Computed values

## BH<sub>2</sub>Cl* → BH<sub>2</sub>* + Cl* on Rh(111)
rev-vdW-DF2 results
d(B–Cl) at the transition state for the bond being cleaved: 2.50 Å
magnitude of the imaginary frequency at the transition state in the rigid-slab approximation: 123 1/cm
Q<sub>ads</sub>^TS (Bader, net): -0.24 e
ZPVE correction to the forward barrier height: -0.02 eV

## gas-phase dissociative ionization e⁻ + AlH(NEt2) → Al(NEt2) + H⁺ + 2 e⁻
ωB97M-V//ωB97X-D3(BJ) results
remark: not checked against measurements
E<sub>th</sub> (thermochemical, 0 K): 15.07 eV

## a-InGaZnO<sub>4</sub> model prepared by cooling at 3 K/ps, Zn atom (bonded to 5 O; 3.56 Å from the defect) at an O vacancy holding one H (charge -1; as H on metal; the missing O was bonded to 2 In, 1 Ga and 1 Zn; nearest metals Zn at 1.7 Å, Ga at 1.7 Å, In at 2.0 Å, In at 2.3 Å and Zn at 3.2 Å)
DFT-r2SCAN results
remark: not checked against measurements; a learned potential made the glass; it may ionize in a larger cell; metals trap two of the electrons, and in HSE06 such forms are almost never as stable as charge +1; without the cell's charged background, about 0.2 eV higher per unit of positive charge; with the core hole its sign may differ
initial-state Zn 1s core-level shift (CLS) from the mean Zn binding energy in the defect-free film: -0.27 eV
initial-state ΔBE(Zn 1s) vs. the same atom without the defect: -0.25 eV

## SiH3SiHSiH3 adsorbed on Ru/Si-terminated CsCl-type RuSi(110)
rev-vdW-DF2 results
remark: a bond is so stretched that an adsorbate may be little more than its pieces; some starts fell apart, so it may be short-lived
net atoms-in-molecules (AIM) charge of the adsorbate: 0.37 e
adsorbate-induced work function change, one adsorbate per 0.97 nm²: -0.40 eV
maximum harmonic vibrational wavenumber of the adsorbate: 2111 1/cm

## amorphous Ga2O3, Ga atom (neighbours O at 1.90, 1.91 and 1.91 Å; H at 2.13 Å; nearest metal Ga at 2.96 Å; 1.97 Å from the defect) with the most spin in its sphere at an O vacancy holding one H (charge 0; as H on metal; the missing O was bonded to 3 Ga; nearest metals Ga at 1.8 Å, Ga at 2.0 Å, Ga at 2.2 Å, Ga at 3.2 Å and Ga at 3.3 Å)
LAK on r2SCAN geometries results
remark: not checked against measurements; a learned potential made the glass; the isotropic part lacks core polarization; this form is never the stable one in HSE06
Ga-69 isotropic HFCC: 4836 MHz
smallest-magnitude ⁶⁹Ga A-tensor principal value: 4758 MHz
intermediate-magnitude principal component of the gallium-69 hyperfine interaction: 4761 MHz
principal value of A(⁶⁹Ga) with the largest magnitude: 4990 MHz

## In-doped layered hexagonal AlN (33.3% of cation sites, layers held flat), clamped to the wurtzite phase's (0001) plane at 0% biaxial strain, one quasi-random Al32In16N48 cell
HSE06 on r2SCAN+rVV10 geometries results
remark: not checked against measurements
total energy difference with respect to the wurtzite-phase film: 517.5 meV per formula unit

## SiCl<sub>2</sub>CH<sub>2</sub>CHCH<sub>2</sub>* → CH<sub>2</sub>CHCH<sub>2</sub>* + SiCl<sub>2</sub>* step on the Si-terminated PtSi(011) surface, indexed with b < a < c
RPBE//rev-vdW-DF2 results
remark: not checked against measurements
reaction energy with each species adsorbed separately: 0.17 eV

## gas-phase dissociative ionization e⁻ + GaMe2(SiH3) → GaMe2⁺ + SiH3 + 2 e⁻
r2SCAN-D4//ωB97X-D3(BJ) results
remark: not checked against measurements
E<sub>th</sub> (thermochemical, 0 K): 8.78 eV

## CH<sub>3</sub>CHCH/t-MoSi<sub>2</sub>(112) (Si-terminated)
rev-vdW-DF2 results
remark: this method missed its lab check
ΔE<sub>form</sub> (ref. CH<sub>4</sub>(g) and H<sub>2</sub>(g)): 2.16 eV

## diamond-cubic Ge (Fd-3m) with 3.12% of its atoms replaced by Si (1.4×10²¹ cm⁻³), periodic array of neutral dopants, at the undoped r2SCAN lattice, no spin-orbit coupling, conduction band edge taken at L
TASK on r2SCAN geometries results
remark: the same calculation in HSE06 missed its lab check; the band edge that is followed isn't the host's outermost in this method
calculated dopant-induced band-gap change ΔE<sub>g</sub> between host-derived band edges: 0.028 eV

## hexagonal La2O3 (P-3m1), interstitial O, charge +1, spin 1/2, about Ci symmetry, nucleus: La with 7 O at 2.28 to 2.73 Å, 2.55 Å from the atom with the most spin, mean of 2 alike
r2SCAN on HSE06 geometries results
remark: this charge is never the stable one; the isotropic part lacks core polarization
¹³⁹La isotropic hyperfine coupling constant: 20.5 MHz
¹³⁹La dipolar hyperfine term A<sub>dip</sub> (A∥ = A<sub>iso</sub> + 2A_dip): 23.1 MHz

## Pca21-phase ZrO<sub>2</sub> with lanthanum on 6.25% of its cation sites, 1.56% of its O sites vacant to compensate and a further 1.56% vacant without compensation, stress-free, one quasi-random Zr30La2O62 cell, uniform polarization reversal with the polar and spacer layers swapping roles
DFT-PBEsol results
remark: not checked against measurements
ferroelectric switching energy barrier: 42.8 meV per formula unit
energy of the switched state referenced to the as-built state, dopants staying on the same sites: 30.6 meV per formula unit
ferroelectric polarization P<sub>s</sub> along c, half of the total reversal 2P_s: 46.4 μC/cm²

## In-Ga-Zn oxide (amorphous, 1:4:1 metal atomic ratio), O atom (bonded to 1 In and 2 Ga; 2.76 Å from the defect) at an O vacancy holding two H (charge +2; as one H on metal and a hydroxyl; the missing O was bonded to 1 In and 2 Ga; nearest metals Ga at 1.6 Å, Ga at 2.0 Å, In at 2.6 Å, Ga at 3.2 Å and Ga at 3.3 Å)
HSE06 on r2SCAN geometries results
remark: such values missed their lab check; a learned potential made the glass
C_Q (e²qQ/h) of ¹⁷O: 5.59 MHz

## gas-phase reaction IrCp(CO)(NH3) → IrCp(CO) + NH3
a collision-limit estimate on ωB97M-V//PBE0-D3(BJ) results
remark: not checked against measurements; a ground state's spin is unsure
common logarithm of an upper bound on the high-pressure-limit rate constant in s⁻¹ at 200 °C: 2.1
common logarithm of an upper bound on the high-pressure-limit rate constant in s⁻¹ at 300 °C: 4.9
common logarithm of an upper bound on the high-pressure-limit rate constant in s⁻¹ at 400 °C: 6.9

## In-Ga-Zn oxide (amorphous, 5:1:6 metal atomic ratio), In atom (bonded to 5 O; to 6 O without the defect; 3.30 Å from the defect) at an O vacancy (charge 0; the missing O was bonded to 2 In and 1 Ga; nearest metals Ga at 1.5 Å, In at 1.8 Å, Zn at 3.2 Å, In at 3.3 Å and Zn at 3.4 Å)
DFT-r2SCAN results
remark: such values missed their lab check, which had only other elements; a learned potential made the glass; includes a lasting rearrangement of the glass
¹¹⁵In NMR quadrupolar coupling parameter C_Q: -291 MHz
asymmetry parameter of the nuclear quadrupole interaction: 0.70

## monoclinic HfO<sub>2</sub>, space group P21/c, doped with aluminum (12.5% of cation sites) and containing 3.12% compensating oxygen vacancies, clamped to the polar phase's (001) plane at +2% biaxial strain, in its own lowest orientation, one quasi-random Hf28Al4O62 cell
DFT (LDA) results
remark: not checked against measurements
shortest lattice parameter of the pseudocubic cell: 4.991 Å
second-longest pseudocubic lattice parameter: 5.035 Å
longest pseudocubic axis: 5.286 Å

## amorphous Al<sub>2</sub>O<sub>3</sub> with 7.2×10¹⁴ OH/cm², reaction O-H* + MoO2Cl2 → O-MoO2Cl* + HCl at a full inhibitor layer of iodoethane (bound by EtI + H* → C2H5* + HI; 4.5 per nm²), 1.11 nm² cell
optB88-vdW//r2SCAN+rVV10 results
remark: not checked against measurements; one patch of a glass that a learned potential made; the separated products may be too high; the slab has a lower form
ΔE<sub>r</sub> for non-interacting reactants going to non-interacting products: -0.48 eV

## an isolated pair of neutral Mg and W atoms, lowest electronic state found, head-on collision, by centre-of-mass energy
scalar-relativistic MP2 results
remark: not checked against measurements; lacks spin-orbit coupling, which matters here
distance of closest approach at 1 eV: 2.129 Å
distance of closest approach at 3 eV: 1.940 Å
distance of closest approach at 10 eV: 1.629 Å
distance of closest approach at 30 eV: 1.311 Å
distance of closest approach at 100 eV: 1.018 Å

## CHCCHCO/Co(0001) adsorption system
detailed balance with unit sticking on r2SCAN+rVV10//rev-vdW-DF2 results
remark: the same calculation in rev-vdW-DF2 missed its lab check on binding energies
common logarithm of the desorption rate coefficient k<sub>des</sub> in s⁻¹ at 200 °C: -22.8
common logarithm of the desorption rate coefficient k<sub>des</sub> in s⁻¹ at 300 °C: -15.4
common logarithm of the desorption rate coefficient k<sub>des</sub> in s⁻¹ at 400 °C: -10.3

## 1T-RhTe2 (P-3m1), r2SCAN structure
LAK + Boltzmann transport with a constant relaxation time results
remark: the same calculation in r2SCAN missed its lab check on Hall coefficients for a constant mean free path; without dispersion, so weakly bound layers or chains may lie too far apart
ordinary Hall effect (OHE) coefficient in a weak a-axis magnetic field at 295 K (negative for electrons): 0.120 ×10⁻¹⁰ m³/C
ordinary part of the weak-field Hall coefficient at 295 K for H//c (R<sub>H</sub> < 0 if electron-like): 1.93 ×10⁻¹⁰ m³/C
295 K ordinary Hall coeff. (low field, avg. over directions, − for electrons, + for holes): 0.722 ×10⁻¹⁰ m³/C

## zincblende Al<sub>0.75</sub>Sc<sub>0.25</sub>N with 4.17% of the cations replaced by Zn and 4.17% of the anions by O, stress-free, one quasi-random Al34Sc12Zn2N46O2 cell
HSE06 on r2SCAN+rVV10 geometries results
remark: this method missed its lab check
calculated band gap (counting any defect levels): 3.91 eV

## an isolated pair of neutral C and Ir atoms, lowest electronic state found, spin-unrestricted
scalar-relativistic Hartree-Fock results
remark: unlike r2SCAN's
twice the total spin projection (2S_z) at 0.2 Å: 3
twice the total spin projection (2S_z) at 0.25 Å: 3

## bare m-HfO<sub>2</sub>(-111) surface, surface Hf atom (bonded to 6 O, and to N of the adsorbate; 1.3 Å below the adsorbate-free surface's top heavy atom) beside intact adsorbed pyridine, coverage 0.76 per nm²
r2SCAN on r2SCAN+rVV10 geometries results
Hf Bader charge (ground state): 2.63 e
final-state partial charge on Hf from Bader analysis, including the charge of the core hole: 2.77 e

## a bilayer of α-In2Se3 (fourfold side down) on α-In2Se3 (fourfold side up) sliding from AcBbA BcCaB to AcBbA CaAbC stacking, at +4% biaxial strain, sites lettered from the bottom, anions in capitals
DFT (LDA) results
remark: not checked against measurements; a change to the β form may be easier than sliding
interlayer sliding barrier: 31.40 meV per unit cell
E<sub>barrier</sub>/A for interlayer sliding: 2.114 meV Å⁻²